Simulation summary

According to rev-vdW-DF2, a sheet of FeCl2 (two layers, parallel, Cl over Fe) has a work function Φ of 5.69 eV.
At the r2SCAN level, an ultrathin sheet of Mn₂SSe₂ (bilayer, 180° twist, Se on top of S) shows a work function Φ of 5.68 eV.
According to r2SCAN+D3(BJ), a sheet of HfBiTe (two layers, turned 180°, Te over Hf) has a work function Φ of 4.68 eV.
According to rVV10, a sheet of TaSe2 (two layers, parallel, Se over Ta) has a work function Φ of 4.83 eV.
At the rVV10 level, an ultrathin sheet of Ni₃GeTe₂ (bilayer, 0° twist, Te atop Ge) shows a work function Φ of 4.44 eV.
At the HISS level, an ultrathin sheet of GaNi₃Te₂ (remark: doubtful) shows a work function Φ of 4.67 eV.
According to r2SCAN, an ultrathin sheet of NiTe (remark: doubtful) has a work function Φ of 4.76 eV.
At the rev-vdW-DF2 level, an ultrathin sheet of SnZnO₃ (2L, θ = 0°, O aligned over a deeper O atom) (remark: doubtful) shows a work function Φ of 5.78 eV.
At the r2SCAN+D3(BJ) level, an ultrathin sheet of Ta₂CSeTe (remark: doubtful) shows a work function Φ of 5.08 eV.
According to r2SCAN+rVV10, an ultrathin sheet of SnNi₂Te₂ (bilayer, 180° twist, Te on top of Sn) has a work function Φ of 5.06 eV.
At the HSE06 level, an ultrathin sheet of SnPbSe₂ (bilayer, 180° twist, Pb on top of Sn) (remark: doubtful) shows a work function Φ of 5.52 eV.
According to HISS+SOC, an ultrathin sheet of Co₂AsTe₂ (bilayer, 0° twist, Te atop Co) (remark: doubtful) has a work function Φ of 5.28 eV.